r²SCAN+rVV10 with HSE06 band edges predicts that a magnesium vacancy defect (Vac<sub>Mg</sub>) in ordered Mg<sub>0.5</sub>Cd<sub>0.5</sub>Te (R3m, #160) has a transition level above valence band (-1/-2) of 1.05 eV and a transition level below conduction band (-1/-2) of 1.17 eV.
HSE06 gives a germanium antisite on the magnesium site (Ge<sub>Mg</sub>) in olivine-type Mg<sub>2</sub>GeS<sub>4</sub> (4a position with (x, y, z) = (0, 0, 0)) (remark: further charges may be stable) a transition level above valence band (+2/+1) of 0.98 eV, a transition level below conduction band (+2/+1) of 2.51 eV, a transition level above valence band (+1/0) of 1.26 eV and a transition level below conduction band (+1/0) of 2.24 eV.
r²SCAN+rVV10 with HSE06 band edges gives a potassium dopant on a barium site (K<sub>Ba</sub>) in BaAg<sub>2</sub>SnSeS<sub>3</sub> (P1, #1) a transition level above valence band (0/-1) of 0.04 eV and a transition level below conduction band (0/-1) of 1.17 eV.
r²SCAN with HSE06 band edges gives a fluorine dopant on an oxygen site (F<sub>O</sub>) in Bi<sub>6</sub>ZnO<sub>7</sub>(PO<sub>4</sub>)<sub>2</sub> (C2, #5) (Wyck. 4c, x/a = 0.07, y/b = 0.91, z/c = 0.71) a transition level above valence band (+1/-1) of 3.66 eV and a transition level below conduction band (+1/-1) of 0.40 eV.
r²SCAN with HSE06 band edges predicts that a titanium vacancy defect (Vac<sub>Ti</sub>) in double perovskite lanthanum magnesium titanate (remark: further charges may be stable) has a transition level above valence band (-2/-3) of 1.49 eV, a transition level below conduction band (-2/-3) of 3.45 eV, a transition level above valence band (-3/-4) of 1.66 eV and a transition level below conduction band (-3/-4) of 3.28 eV.
HSE06 gives interstitial silicon (Si<sub>i</sub>) in NaCa<sub>2</sub>Si<sub>3</sub>O<sub>8</sub>(OH) (P-1, #2) a transition level above valence band (0/-1) of 4.92 eV, a transition level below conduction band (0/-1) of 1.84 eV, a transition level above valence band (-1/-2) of 6.04 eV and a transition level below conduction band (-1/-2) of 0.72 eV.
r²SCAN with HSE06 band edges gives a sulfur dopant on a fluorine site (S<sub>F</sub>) in Ba<sub>3</sub>Al<sub>2</sub>F<sub>12</sub> (Pnnm, #58) (4g site at (0.04, 0.86, 0)) (remark: further charges may be stable) a transition level above valence band (+3/+2) of 1.89 eV, a transition level below conduction band (+3/+2) of 7.33 eV, a transition level above valence band (+2/+1) of 2.16 eV, a transition level below conduction band (+2/+1) of 7.05 eV, a transition level above valence band (+1/0) of 3.71 eV and a transition level below conduction band (+1/0) of 5.51 eV.
r²SCAN+rVV10 with HSE06 band edges predicts that a silicon antisite on the copper site (Si<sub>Cu</sub>) in Cu<sub>2</sub>SiTe<sub>3</sub> (Cc, #9) (4a position with (x, y, z) = (0.01, 0.25, 0.5)) has a transition level above valence band (+1/0) of 0.62 eV, a transition level below conduction band (+1/0) of 0.25 eV, a transition level above valence band (0/-1) of 0.69 eV and a transition level below conduction band (0/-1) of 0.18 eV.
r²SCAN with HSE06 band edges predicts that a fluorine dopant on an oxygen site (F<sub>O</sub>) in Cs<sub>3</sub>Y(PO<sub>4</sub>)<sub>2</sub> (P2<sub>1</sub>, #4) (2a position with (x, y, z) = (0.43, 0.32, 0.99)) has a transition level above valence band (+1/-1) of 4.14 eV and a transition level below conduction band (+1/-1) of 2.12 eV.
r²SCAN with HSE06 band edges gives antisite Li on the Sm sublattice in Li₃SmSb₂ (No. 164) (remark: further charges may be stable; 4f levels left out) a transition level above valence band (0/-1) of 0.00 eV, a transition level below conduction band (0/-1) of 0.07 eV, a transition level above valence band (-1/-2) of 0.02 eV and a transition level below conduction band (-1/-2) of 0.06 eV.
DD-RSH-CAM gives interstitial zinc (Zn<sub>i</sub>) in ZnP<sub>2</sub>S<sub>6</sub> (C2/c, #15) (remark: further charges may be stable) a transition level above valence band (+2/0) of 1.95 eV and a transition level below conduction band (+2/0) of 1.65 eV.
HSE06 predicts that a selenium antisite on the silicon site (Se<sub>Si</sub>) in AgAlSiSe<sub>4</sub> (I-4, #82) has a transition level above valence band (0/-1) of 1.63 eV, a transition level below conduction band (0/-1) of 1.31 eV, a transition level above valence band (-1/-2) of 2.08 eV and a transition level below conduction band (-1/-2) of 0.86 eV.